With PBEsol+DMFT, we obtain for Al-site Ga (GaAl) in L21 AlCo2Nb (1 of 8 replaced) a highest long-lived on-site d-electron moment in the paramagnetic (PM) phase of 0.581 μB and a maximum instantaneous local moment of a d shell of 1.708 μB.

Calculations on the monoclinic Zr2Hf4CN5(010) surface (C2/m, #12) (d_slab = 14.5 Å) with r2SCAN meta-GGA yield a surface energy γ of 2.96 J m⁻².

Calculations on the cubic AlMo(001) surface (Fd-3m, #227) (d_slab = 4.6 Å) with PBEsol+DMFT yield a highest long-lived on-site d-electron moment in the paramagnetic (PM) phase of 0.457 μB, a maximum instantaneous local moment of a d shell of 1.928 μB and a quasiparticle mass renormalisation of 1.297.

Calculations on a neutral Lu vacancy (VLu) in monoclinic AlScLu2O6 (C2/m, #12) (cell size N_atoms = 40) with HSE06 hybrid DFT yield a calculated maximum gap around the Fermi energy of 4.096 eV, a calculated energy gap between occupied and unoccupied states of 0.246 eV, a net spin magnetic moment per cell of 3 μB and a maximum atom-resolved spin moment of 0.796 μB.

With DFT (PBEsol), we obtain for tetragonal Sn3InNi4Cu8 (I4mm, #107) a volume per atom of 13.3 A^3/atom.

Calculations on the orthorhombic Cu3NiCo3(010) surface (Imm2, #44) (d_slab = 8.7 Å) with DFT (PBEsol) yield a total magnetic moment per atom of 0.81 μ_B/atom.

Calculations on a film, in (110) orientation, of InZnY2 (slab thickness of about 10 Å) with r2SCAN meta-GGA yield a mean density of states in a window of roughly ±0.2 eV centred on EF of 0.874 states/eV per atom.

Calculations on tetragonal Al2RhFe (P4/mmm, #123) with r2SCAN meta-GGA yield a volume per atom of 12.3 A^3/atom.